First-principles data

Within DFT (PBEsol), a (001)-oriented slab of Pt₆Cu₅Sb (about 12 Å thick (on the ordered crystal's own axes), with Ag for the outermost Cu) is found to have a work function of 5.04 eV.
The (100) surface of ZrRuAl in Cmcm (6.1 Å film) was studied in hybrid DFT (HSE06), where its work function equals 4.06 eV.
The (100) surface of ScGeO in P4/nmm (3.7 Å film) was studied in WC (remark: doubtful), where its work function equals 4.14 eV.
Within MS-PBEl, the (110) surface of Ag4Sn in I4/m (9.2 Å film) is found to have a work function of 3.79 eV.
Within HISS, the (100) surface of HfVGa in P4/nmm (3.7 Å film) is found to have a work function of 3.77 eV.
Within hybrid DFT (HSE06), the (11-20) surface of Sc₄NiCu₂Ga in R-3m (6.8 Å film) is found to have a work function of 3.63 eV.
The (100) surface of ZrAu₂Al₂ in P4/nmm (6.1 Å film) was studied in v2-sregTM, where its work function equals 4.45 eV.
A (110)-oriented slab of Ta₂S₃ (about 11 Å thick, with Mo for the outermost Ta) was studied in v2-sregTM, where its work function equals 3.66 eV.
Within DFT (r2SCAN), the (010) surface of SrRh₂Bi₂ in P2₁/m (9.5 Å film) is found to have a work function of 3.83 eV.
Within DFT (PBEsol), the (11-20) surface of BaV₂CoO₈ in P-3 (7.7 Å film) is found to have a work function of 6.25 eV.
Within DFT (r2SCAN), the (10-10) surface of Y₃NiCu₂Al₃ in P-62m (12.0 Å film) is found to have a work function of 2.95 eV.
A (0001)-oriented slab of Sc₂Ni₆Si (about 11 Å thick (on the ordered crystal's own axes)) was studied in hybrid DFT (HSE06), where its work function equals 4.35 eV.
A 2D form of neptunyl difluoride in R-3m (1 layer) was studied in r²SCAN+rVV10 (remark: doubtful), where its work function equals 7.58 eV.
Within r²SCAN+rVV10, the (010) surface of NbW in Cmmm (4.5 Å film) is found to have a work function of 4.69 eV.
Within DFT (PBEsol), a (110)-oriented slab of Pd₈Cu (about 12 Å thick ({100} on the underlying cubic axes)) is found to have a work function of 5.22 eV.
Within TM, the (010) surface of Ir2Rh3 in P21/m (7.6 Å film) is found to have a work function of 5.32 eV.
The (001) surface of HfGe in Fm-3m (21.5 Å film) was studied in WC, where its work function equals 4.40 eV.
Within DFT (PBEsol), the (100) surface of Pt₄CuGa in C2/m (5.5 Å film) is found to have a work function of 5.68 eV.
The (11-20) surface of MgLaCu₂Ga₂ in P-3m1 (8.5 Å film) was studied in DFT (r2SCAN), where its work function equals 3.82 eV.
A (100)-oriented slab of BaRuZnP (about 8 Å thick (on the ordered crystal's own axes), with Fe for the outermost Ru) was studied in DFT (r2SCAN) (remark: doubtful), where its work function equals 2.38 eV.
Within DFT (r2SCAN), the (100) surface of Au₄Ag₃In₂ in C2/m (8.8 Å film) is found to have a work function of 4.26 eV.
Within DFT (PBEsol), the (100) surface of Ti₄CrGa₃ in I4/mmm (10.7 Å film) is found to have a work function of 4.48 eV.
Within SCAN+rVV10, the (100) surface of MgAgCu₂ in I4/mmm (3.8 Å film) is found to have a work function of 4.05 eV.
Within DFT (PBEsol), the (110) surface of ScAuZnIn in F-43m (4.7 Å film) is found to have a work function of 4.22 eV.
Within r²SCAN+D3(BJ)-ATM, the (11-20) surface of V₄AuC₂S in P-6m2 (7.5 Å film) is found to have a work function of 4.34 eV.
The (100) surface of Co2NiAl in I-4m2 (5.4 Å film) was studied in hybrid DFT (HSE06) (remark: doubtful), where its work function equals 4.43 eV.
Within DFT (r2SCAN), a (001)-oriented slab of LaRhAl₂ (about 11 Å thick (on the ordered crystal's own axes), with In for the outermost Al) is found to have a work function of 3.98 eV.
The (010) surface of HfTa₂Nb₂C₅ in C2/m (9.0 Å film) was studied in r²SCAN+SOC, where its work function equals 3.47 eV.
Within HSE12, the (10-10) surface of MgAu₄CuAl₂ in R-3m (3.9 Å film) is found to have a work function of 4.19 eV.
Within AM05, the (010) surface of Au₃CuGa₂ in Pmmn (10.7 Å film) is found to have a work function of 4.28 eV.
The (101) surface of V₄MoIr₅ in P4/mmm (5.4 Å film) was studied in DFT (PBEsol), where its work function equals 4.63 eV.
Within LDA+SOC, the (101) surface of Fe₅Al₄Si in P4/mmm (5.5 Å film) is found to have a work function of 4.24 eV.